DFT results

Formula & Space group & Theory & Result \\
\hline
Ca3LaSbTe3 & Pmma & r2SCAN & density 4.74 g/cm^3; energy above the lowest-energy combination of other phases 31 meV per atom; E_coh per atom 4.24 eV/atom \\
Co8N & Fm-3m & r2SCAN & enthalpy of formation 0.08 eV/atom \\
GaRhI6 & Fdd2 & r2SCAN+D4 & net magnetization 0.00 μ_B/atom \\
RbLuTa2O7 & R3 & r2SCAN & incompressibility 19 GPa \\